DFT results

Ag5Al6(001) (C2/m), 13.3 Å film by r2SCAN → work function φ 4.45 eV
Sr3YZn4(110) (P4/mmm), 10.6 Å film by HISS → work function φ 2.96 eV
Co3Ge2Zn2, film with its surfaces parallel to the (0001) planes, about 13 Å thick (on the ordered crystal's own axes) by vdW-DF2 → work function φ 4.55 eV
LaRhSi2(001) (Cmcm), 8.4 Å film by rev-vdW-DF2 → work function φ 4.06 eV
MgSc2Zn(110) (Fm-3m), 7.3 Å film by BEEF-vdW → work function φ 4.03 eV
YCuSi (P-6m2), (11-20) surface, 8.1 Å film by r2SCAN+SOC → work function φ 3.85 eV
RuTaZr(110) (I4mm), 11.3 Å film by r2SCAN → work function φ 4.06 eV
AuBi2Sn(100) (Pmmn), 7.8 Å film by PBEsol+D3(BJ) → work function φ 4.26 eV
AgBaGaMg2(100) (I4mm), 7.0 Å film by optB88-vdW → work function φ 3.32 eV
AuTi2(001) (I4/mmm), 11.1 Å film by HSE03 → work function φ 4.20 eV
Ga2Ru3V3(11-20) (R3m), 10.5 Å film by HSE06 → work function φ 4.60 eV
MgSc2Br6 (C2/m), sheet, 3 layers by optB88-vdW → work function φ 4.08 eV